First-principles data

La5Sb4S (I4/m, tetragonal), element: Sb / r2SCAN meta-GGA / range of the isomer shifts of ¹²¹Sb's sites: 0.00 mm/s / quadrupole coupling of ¹²¹Sb: 0.23 mm/s